DFT results

- tetragonal HfIn3Pd4 (I4/mmm): r2SCAN average Bader volume per Hf atom 13.4 Å3, average Bader volume per Pd atom 19.1 Å3, average Bader volume per In atom 16.8 Å3
- orthorhombic F6PbRa2 (Immm): r²SCAN+SOC VB spin splitting 0.00 meV, valence-band spin-splitting coefficient α 0.00 eV Å, CB spin splitting 0.00 meV, spin-splitting strength α in the conduction band 0.00 eV Å
- monoclinic Ge4Hf4Ni (C2/m): r2SCAN ħω_p (intraband, unscreened) 3.12 eV, minimum unscreened plasma energy over polarizations 3.01 eV, lowest-energy plasmon 18.64 eV, solar absorptance at zero transmittance 49 %, VLT (10 nm film) 25 %, spectral width of the hyperbolic regime 0.00 eV
- orthorhombic BaMnS4Sn (Fdd2): HSE06 calculated smallest valence-to-conduction band separation at the same k-point 3.17 eV, calculated band gap in the presence of spin-orbit coupling 3.17 eV; vs measured: band gap 1.9 eV (orthorhombic)